DFT results

Q: What does PBEsol on HSE06 geometries give for a Rh-on-Hf substitution in m-HfO₂ (charge +2, spin 3/2, about C1 symmetry, nucleus: O with 3 Hf at 2.16 to 2.21 Å, 2.85 Å from the atom with the most spin) (remark: a lower, rearranged state exists)?
A: The a_iso(¹⁷O) is -6.78 MHz, the ¹⁷O dipolar hyperfine coupling T (A∥ = a_iso + 2T) is -24.1 MHz, the ¹⁷O quadrupolar coupling constant CQ is -6.18 MHz and the Voronoi spin population of the atom is 0.488 electrons.